First-principles data

compound, system, theory, shortest P-W distance from the solute [Å], Bader charge of the P solute [e], Voronoi volume of the P solute [Å³]
phosphorus at the Σ5 (310)[001] symmetric tilt grain boundary in bcc tungsten, "most energetically favourable site, 1 impurity atom per 0.79 nm²", r2SCAN, 2.36, -1.38, 12.1